Calculated properties

rev-vdW-DF2 gives a bilayer of PtSSe (S-Pt-Se from the bottom) on GaS in AbbA AbC stacking (sites lettered from the bottom, anions in capitals, strained to a common lattice) (remark: not checked against measurements; sensitive to the choice of valence shells) an E − E(AbbA BcA) of 86.14 meV per unit cell and an interlayer separation measured between the facing planes of atoms of 3.677 Å.
r2SCAN+rVV10 predicts that a parallel bilayer of MgBr2 on GaSe in AbbA AbC stacking (sites lettered from the bottom, anions in capitals, strained to a common lattice) (remark: not checked against measurements) has an E − E(AbbA BcA) of 55.82 meV per unit cell, an interlayer separation measured between the facing planes of atoms of 3.933 Å and a Δφ (electrostatic potential in vacuum, above minus below) of 33.2 mV.
r2SCAN+rVV10 predicts that a bilayer of HfSSe (Se-Hf-S from the bottom) on GaSe with its upper layer shifted 5/12 of the cell's long diagonal from AbbA AbC stacking (sites lettered from the bottom, anions in capitals, strained to a common lattice, AbbA BcA is at 1/3) (remark: not checked against measurements) has an E − E(AbbA BcA) of 9.17 meV per unit cell, an interlayer separation measured between the facing planes of atoms of 3.290 Å and a Δφ (electrostatic potential in vacuum, above minus below) of 8.8 mV.
HSE06-D3(BJ) on r2SCAN+rVV10 geometries gives a parallel bilayer of CdI2-type ZnBr2 on GaSe midway between AbbA BcA and AbbA CaB stacking (sites lettered from the bottom, anions in capitals, strained to a common lattice) (remark: not checked against measurements; sensitive to the layer spacing, which this method didn't relax) an E − E(AbbA BcA) of 16.17 meV per unit cell.